Computed values

intermetallic Au3Ga2Bi2 (space group No. 12) | r2SCAN meta-GGA | minimum Au–Ga interatomic distance 2.63 angstrom | minimum Au–Bi interatomic distance 2.85 angstrom
intermetallic Ta5Nb2 (space group No. 139) | r2SCAN meta-GGA | Nb–Nb nearest-neighbor distance 2.85 angstrom | minimum Ta–Nb interatomic distance 2.86 angstrom | Ta–Ta nearest-neighbor distance 2.86 angstrom
intermetallic Sc2RuPt (space group No. 123) | r2SCAN meta-GGA | minimum Sc–Ru interatomic distance 2.77 angstrom | minimum Sc–Pt interatomic distance 2.83 angstrom
La5Au2Sb (lanthanum gold antimonide) (space group No. 140) | r2SCAN meta-GGA | minimum La–Au interatomic distance 3.17 angstrom | minimum La–Sb interatomic distance 3.42 angstrom
C6H20N6O8Pt (space group P-1) | r2SCAN+rVV10 | minimum O–H interatomic distance 1.00 angstrom | minimum N–H interatomic distance 1.02 angstrom | minimum C–H interatomic distance 1.09 angstrom | minimum O–N interatomic distance 1.24 angstrom | minimum C–N interatomic distance 1.29 angstrom | minimum Pt–N interatomic distance 2.01 angstrom
La2CuGa3 (space group Fmmm) | r2SCAN meta-GGA | minimum Cu–Ga interatomic distance 2.49 angstrom | Ga–Ga nearest-neighbor distance 2.51 angstrom | minimum La–Cu interatomic distance 3.23 angstrom | minimum La–Ga interatomic distance 3.25 angstrom
Ba2Pd6AuSi (barium palladium gold silicide) (space group No. 12) | r2SCAN meta-GGA | minimum Pd–Si interatomic distance 2.36 angstrom | minimum Pd–Au interatomic distance 2.73 angstrom | minimum Ba–Pd interatomic distance 3.21 angstrom
intermetallic LaCuAl (space group No. 12) | r2SCAN meta-GGA | minimum Cu–Al interatomic distance 2.50 angstrom | minimum La–Cu interatomic distance 2.86 angstrom